Simulation summary

[HSE06] Mn3AgN (P-4m2), neutral N-on-Ag antisite, 30-atom cell, from the pure elements (remark: doubtful: it includes the strain energy of another functional's geometry): formation energy = 1.34 eV